We ran PBEsol on r2SCAN geometries on an N vacancy (3.5 Å into the electrode from the electrode's outer plane that the polarization points towards; nearest its centre are Ti at 2.2 Å, Ti at 2.2 Å and Ti at 2.2 Å) in a stack of orthorhombic-phase Hf0.5Zr0.5O2 with TiN(111) top and bottom electrodes and 5.6 O atoms added per nm² (remark: atoms' shifts narrowly missed their lab check; one small model of the interface; the oxide has a head-to-head domain wall) and found that its defect-induced initial-state Ti 2p binding-energy shift averaged over 3 atoms 2.2 Å from the defect center (lower-valued of 2 site types at that distance) is -0.30 eV, its defect-induced Ti 2p XPS binding energy shift in the initial-state approximation, averaged over the 3 atoms forming the higher-valued of 2 sets located 2.2 Å from the center of the defect is -0.26 eV, its mean defect-induced chemical shift of the nitrogen 1s binding energy (initial state, 2 atoms at 2.9 Å from the defect centre) is 0.03 eV, its defect-induced initial-state N 1s binding-energy shift averaged over 3 atoms 3.0 Å from the defect center (lower-valued of 2 site types at that distance) is -0.01 eV, its defect-induced N 1s XPS binding energy shift in the initial-state approximation, averaged over the 5 atoms forming the higher-valued of 2 sets located 3.0 Å from the center of the defect is 0.04 eV and its initial-state shift in the 1s binding energy of one nitrogen atom caused by the defect centered 3.1 Å away is 0.05 eV.